The Ta<sub>Al</sub> defect in wurtzite AlN (charge -1, spin 3/2, about Cs symmetry, nucleus: Al with 4 N at 1.86 to 1.95 Å, 2.93 Å from the atom with the most spin, mean of 2 alike) was studied in PBEsol on HSE06 geometries (remark: sensitive to the k-mesh), where its aluminum-27 nuclear quadrupole coupling eQV_zz/h equals -4.56 MHz and its integrated spin magnetization in the atom's Voronoi volume equals 0.131 electrons.
Within HSE06, vanadium substituting for aluminum in α-Al<sub>2</sub>O<sub>3</sub> (No. 167) (charge -1, spin 3/2, about C3 symmetry, nucleus: Al with 6 O at 1.81 to 1.98 Å, 3.52 Å from the atom with the most spin, mean of 3 alike) is found to have an aluminum-27 nuclear quadrupole coupling eQV_zz/h of -3.78 MHz, a η of 0.67, an integrated spin magnetization in the atom's Voronoi volume of 0.002 electrons, a l = 0 projected spin population in the atom's PAW sphere of 0.001 electrons and a N<sub>p</sub>↑ − N<sub>p</sub>↓ in the atom's PAW sphere of 0.001 electrons.